Computed values

- Y₃Rh₄In₇ (C2/m): DFT (r2SCAN) imaginary dielectric function ε_2 (interband only) at 3 eV 9.5, imaginary dielectric function ε_2 (interband only) at 5 eV 7.1
- CuSiP₂ (I-42d): DFT (r2SCAN) imaginary dielectric function ε_2 (interband only) at 0.5 eV 42, imaginary dielectric function ε_2 (interband only) at 0.75 eV 13, imaginary dielectric function ε_2 (interband only) at 1 eV 9.0, imaginary dielectric function ε_2 (interband only) at 1.25 eV 5.9, imaginary dielectric function ε_2 (interband only) at 1.5 eV 9.4, imaginary dielectric function ε_2 (interband only) at 2 eV 2.3
- Sc2Pt9Au (P4/mmm): DFT (r2SCAN) imaginary dielectric function ε_2 (interband only) at 0.5 eV 79, imaginary dielectric function ε_2 (interband only) at 0.75 eV 61, imaginary dielectric function ε_2 (interband only) at 1 eV 46, imaginary dielectric function ε_2 (interband only) at 1.25 eV 27, imaginary dielectric function ε_2 (interband only) at 1.5 eV 24, imaginary dielectric function ε_2 (interband only) at 2 eV 32
- CaRuIrC₂ (I-4m2): DFT (r2SCAN) imaginary dielectric function ε_2 (interband only) at 0.5 eV 12, imaginary dielectric function ε_2 (interband only) at 0.75 eV 11, imaginary dielectric function ε_2 (interband only) at 1 eV 12, imaginary dielectric function ε_2 (interband only) at 1.25 eV 11, imaginary dielectric function ε_2 (interband only) at 1.5 eV 9.7, imaginary dielectric function ε_2 (interband only) at 2 eV 13
- LaCu₄P₃ (P4/nmm): DFT (r2SCAN) imaginary dielectric function ε_2 (interband only) at 0.5 eV 6.2, imaginary dielectric function ε_2 (interband only) at 0.75 eV 7.2, imaginary dielectric function ε_2 (interband only) at 1 eV 2.5, imaginary dielectric function ε_2 (interband only) at 1.25 eV 6.1, imaginary dielectric function ε_2 (interband only) at 1.5 eV 20, imaginary dielectric function ε_2 (interband only) at 2 eV 19
- Sr2Rh4Ga3Sn (P-4m2): DFT (r2SCAN) imaginary dielectric function ε_2 (interband only) at 0.5 eV 78, imaginary dielectric function ε_2 (interband only) at 0.75 eV 43, imaginary dielectric function ε_2 (interband only) at 1 eV 36, imaginary dielectric function ε_2 (interband only) at 1.25 eV 32, imaginary dielectric function ε_2 (interband only) at 1.5 eV 23, imaginary dielectric function ε_2 (interband only) at 2 eV 16
- La₃Ir₂Pt₂Si₄ (Immm): DFT (r2SCAN) imaginary dielectric function ε_2 (interband only) at 3 eV 12, imaginary dielectric function ε_2 (interband only) at 5 eV 8.9
- NiPd₃Ge₂ (Ibam): DFT (r2SCAN) imaginary dielectric function ε_2 (interband only) at 0.5 eV 45, imaginary dielectric function ε_2 (interband only) at 0.75 eV 45, imaginary dielectric function ε_2 (interband only) at 1 eV 34, imaginary dielectric function ε_2 (interband only) at 1.25 eV 34, imaginary dielectric function ε_2 (interband only) at 1.5 eV 34, imaginary dielectric function ε_2 (interband only) at 2 eV 19
- Sc₆Pt₅Ge (P2/m): DFT (r2SCAN) imaginary dielectric function ε_2 (interband only) at 3 eV 6.6, imaginary dielectric function ε_2 (interband only) at 5 eV 16
- PtCuAu (Cmcm): DFT (r2SCAN) imaginary dielectric function ε_2 (interband only) at 0.5 eV 58, imaginary dielectric function ε_2 (interband only) at 0.75 eV 27, imaginary dielectric function ε_2 (interband only) at 1 eV 28, imaginary dielectric function ε_2 (interband only) at 1.25 eV 26, imaginary dielectric function ε_2 (interband only) at 1.5 eV 22, imaginary dielectric function ε_2 (interband only) at 2 eV 19
- AgAu₅In₂ (Pbam): DFT (r2SCAN) imaginary dielectric function ε_2 (interband only) at 3 eV 6.0, imaginary dielectric function ε_2 (interband only) at 5 eV 4.5
- LaPt2B (P6222): DFT (r2SCAN) imaginary dielectric function ε_2 (interband only) at 3 eV 12, imaginary dielectric function ε_2 (interband only) at 5 eV 9.4
- Pd₈Ge (I4/mmm): DFT (r2SCAN) imaginary dielectric function ε_2 (interband only) at 3 eV 11, imaginary dielectric function ε_2 (interband only) at 5 eV 5.5
- CaAgIn₆ (Cmmm): DFT (r2SCAN) imaginary dielectric function ε_2 (interband only) at 3 eV 5.4, imaginary dielectric function ε_2 (interband only) at 5 eV 2.7
- LaCu₆Ga₆ (Immm): DFT (r2SCAN) imaginary dielectric function ε_2 (interband only) at 0.5 eV 66, imaginary dielectric function ε_2 (interband only) at 0.75 eV 39, imaginary dielectric function ε_2 (interband only) at 1 eV 32, imaginary dielectric function ε_2 (interband only) at 1.25 eV 34, imaginary dielectric function ε_2 (interband only) at 1.5 eV 30, imaginary dielectric function ε_2 (interband only) at 2 eV 32
- HfTiInN (P-3m1): DFT (r2SCAN) imaginary dielectric function ε_2 (interband only) at 3 eV 14, imaginary dielectric function ε_2 (interband only) at 5 eV 11
- Ba₅Al₅Pb (P-6m2): DFT (r2SCAN) imaginary dielectric function ε_2 (interband only) at 3 eV 15, imaginary dielectric function ε_2 (interband only) at 5 eV 4.0
- HfTi₂Se (Cmcm): DFT (r2SCAN) imaginary dielectric function ε_2 (interband only) at 0.5 eV 58, imaginary dielectric function ε_2 (interband only) at 0.75 eV 48, imaginary dielectric function ε_2 (interband only) at 1 eV 42, imaginary dielectric function ε_2 (interband only) at 1.25 eV 31, imaginary dielectric function ε_2 (interband only) at 1.5 eV 28, imaginary dielectric function ε_2 (interband only) at 2 eV 21
- NiCuGa6 (Cmmm): DFT (r2SCAN) imaginary dielectric function ε_2 (interband only) at 3 eV 15, imaginary dielectric function ε_2 (interband only) at 5 eV 6.2
- BaSrIr₂N₂ (P-4m2): DFT (r2SCAN) imaginary dielectric function ε_2 (interband only) at 0.5 eV 17, imaginary dielectric function ε_2 (interband only) at 0.75 eV 9.7, imaginary dielectric function ε_2 (interband only) at 1 eV 7.8, imaginary dielectric function ε_2 (interband only) at 1.25 eV 10, imaginary dielectric function ε_2 (interband only) at 1.5 eV 10, imaginary dielectric function ε_2 (interband only) at 2 eV 4.0
- Mg₆PdGa₂ (P-62m): DFT (r2SCAN) imaginary dielectric function ε_2 (interband only) at 0.5 eV 94, imaginary dielectric function ε_2 (interband only) at 0.75 eV 83, imaginary dielectric function ε_2 (interband only) at 1 eV 57, imaginary dielectric function ε_2 (interband only) at 1.25 eV 36, imaginary dielectric function ε_2 (interband only) at 1.5 eV 39, imaginary dielectric function ε_2 (interband only) at 2 eV 23
- TiSiAs (P4/nmm): DFT (r2SCAN) imaginary dielectric function ε_2 (interband only) at 0.5 eV 20, imaginary dielectric function ε_2 (interband only) at 0.75 eV 18, imaginary dielectric function ε_2 (interband only) at 1 eV 15, imaginary dielectric function ε_2 (interband only) at 1.25 eV 13, imaginary dielectric function ε_2 (interband only) at 1.5 eV 14, imaginary dielectric function ε_2 (interband only) at 2 eV 16
- CaNi₇O₁₂ (Im-3): r2SCAN+U imaginary dielectric function ε_2 (interband only) at 3 eV 7.9, imaginary dielectric function ε_2 (interband only) at 5 eV 6.0
- Li₂PaPd₅ (I4/mmm): DFT (r2SCAN) imaginary dielectric function ε_2 (interband only) at 3 eV 17, imaginary dielectric function ε_2 (interband only) at 5 eV 9.2